First-principles data

Task: estimate the r2SCAN result for F1 Ga3 La5 (P4/ncc) (spin-unpolarized).
Answer: formation energy -1.14 eV per atom

Q: What does r2SCAN+rVV10 give for SrEr2Se4 (P2/m)?
A: The formation energy is -2.23 eV per atom.

Q: What does HSE06+D3 give for Ga3 N20 O56 Sb1 (I-4)?
A: The formation energy is -0.36 eV per atom.

Task: estimate the r2SCAN result for Rb2CuVS4 (Fddd).
Answer: formation energy -1.22 eV per atom

Task: estimate the r2SCAN result for Li2 Sr2 Zn15 (R-3m).
Answer: formation energy -0.22 eV per atom

Q: What does r2SCAN give for Hf1 O4 Zr1 (P21/c)?
A: The formation energy is -3.74 eV per atom.

Task: estimate the r2SCAN result for Zr3C2N (Immm).
Answer: formation energy -1.37 eV per atom

Q: What does r2SCAN+U give for Mg1 Ni2 O4 (I41/amd)?
A: The formation energy is -1.56 eV per atom.

Q: What does r2SCAN+rVV10 give for ErCu4Ag (F-43m)?
A: The formation energy is -0.26 eV per atom.

Task: estimate the HSE06 result for Al5 In3 O12 (Ia-3d).
Answer: formation energy -2.52 eV per atom

Q: What does r2SCAN+rVV10 give for Sc3 Tc1 (P63/mmc)?
A: The formation energy is -0.03 eV per atom.

Task: estimate the r2SCAN result for Mo3Zn2N (P4132).
Answer: formation energy -0.21 eV per atom

Task: estimate the r2SCAN result for Au1 N1 Sc3 (Pm-3m).
Answer: formation energy -1.29 eV per atom

Q: What does r2SCAN give for Ga3 Ni4 Tm2 (Cmce)?
A: The formation energy is -0.58 eV per atom.

Q: What does r2SCAN+U give for CuNb2O6 (Pbcn)?
A: The formation energy is -2.51 eV per atom.

Q: What does r2SCAN give for Co3 Sn7 (Im-3m)?
A: The formation energy is 0.12 eV per atom.